Calculated properties

[vdW-DF-cx] TiAgZn₂ (space group Fm-3m): bulk modulus = 119 GPa
[AM05] K₂Au (space group P6/mmm): bulk modulus = 16 GPa
[DFT (PBEsol)] Hg₂Zn₅Se₇ (space group I-4m2): bulk modulus = 61 GPa
[MACE-MPA-0 (machine-learned potential)] YPd₂Sb (space group Fm-3m): bulk modulus = 96 GPa